Computed values

GGA-PBEsol run on NbRu2Ta3W2 (Pmm2, #25), neutral antisite ruthenium on the tungsten sublattice, 32-atom supercell, elemental reference states finished: formation enthalpy = -0.30 eV
HSE run on BaHO2V (P4/mmm, #123), neutral barium monovacancy, 30-atom supercell, elemental reference states (remark: doubtful: it includes the strain energy of another functional's geometry) finished: formation enthalpy = 6.25 eV
PET-MAD-S 1.6 (machine-learned potential) run on Al2Ga3Sr3 (P2_1/m, #11), neutral interstitial strontium, 32-atom supercell, elemental reference states finished: formation enthalpy = 2.35 eV
LDA run on LaNiCu11 (P-1), neutral Ni-on-Cu antisite (next to 8 Cu and 2 Ni), 26-atom cell, from the pure elements (remark: doubtful: it includes the strain energy of another functional's geometry) finished: formation enthalpy = -0.03 eV
WC run on Fe3Ni4PdPt4 (Pm, #6), neutral antisite palladium on the iron sublattice (next to 6 Ni, 2 Pd and 4 Pt), 24-atom supercell, elemental reference states (remark: doubtful: it includes the strain energy of another functional's geometry) finished: formation enthalpy = 0.38 eV
HSE run on AlN7Sc6 (C2/m, #12), neutral nitrogen monovacancy (site 3 of 4), 42-atom supercell, elemental reference states (remark: doubtful: it includes the strain energy of another functional's geometry) finished: formation enthalpy = 3.91 eV
GGA-PBEsol run on Mg5Rh2Pt (Pbam), neutral Mg vacancy (13-fold site), 32-atom cell, from the pure elements finished: formation enthalpy = 2.36 eV
GGA-PBEsol run on ordered GaP0.75As0.25 (Cc, #9), neutral hydrogen interstitial defect, 32-atom supercell, elemental reference states finished: formation enthalpy = 1.77 eV